crystal  system  functional  remark  ε_vert(0 → -1) − E_VBM of 4H-SiC [eV]  Franck-Condon relaxation energy in charge state -1 after the vertical transition from 0 [eV]  ε_vert(-1 → 0) − E_VBM of 4H-SiC [eV]  Franck-Condon relaxation energy in charge state 0 after the vertical transition from -1 [eV]  ΔQ (0/-1) [amu^½ Å]
titanium in place of silicon close to where SiO2 meets the polar surfaces of the 4H polytype of SiC  C-coordinated site (CN = 4) in 4H-SiC, d = 1.3 Å from interface 2, (000-1) C face in contact with SiO2  DFT-HSE06  one site in one model; a metastable level  3.43  0.41  2.59  0.42  1.0